Computed values

* unsupported ($\bar{1}$11) nanosheet comprising 6 cationic layers of m-ZrO$_2$ (P21/c), 2 H$_2$O adsorbed per face, 2 Gd for Zr and 1 O vacancy per 44 Å² cell, dopants in the middle layers: PBEsol on r2SCAN+rVV10 geometries (remark: not checked against measurements) solution energy relative to bixbyite Gd$_2$O$_3$ and monoclinic ZrO$_2$ 0.618 eV per Gd
* unsupported (001) nanosheet comprising 6 cationic layers of antipolar Pbca-HfO$_2$, indexed to lattice parameters 10.0, 5.2 and 5.0 Å, clean slab, each 52 Å² surface cell containing 1 O vacancy and 2 Gd on outermost-layer Hf sites: PBEsol on r2SCAN+rVV10 geometries (remark: not checked against measurements) solution energy relative to bixbyite Gd$_2$O$_3$ and monoclinic HfO$_2$ -0.302 eV per Gd, dopant-induced shift in the vacuum-level step ΔE$_{vac}$ (dopant side minus far side) -1.66 eV